monoclinic ordered Zr0.5Ti0.5Se1.5Te0.5 [#6] by PBE+D3(BJ) → lattice parameter a 6.141 Å, cell parameter along the b axis 3.624 Å, c lattice constant 6.347 Å, D_calc 5.920 g/cm^3, mean nearest-neighbour distance 2.618 Å, ∠(a, c) of the conventional cell 90.10 degrees
tetragonal RhAl3 [#123], substitutional zinc on the rhodium site (Zn_Rh), site fraction 1/8 by PBE → lattice parameter a 2.836 Å, c lattice constant 7.634 Å, ⟨d⟩ from the doped site to its 12 NNs 2.709 Å, relative change in mean atomic volume -0.033 %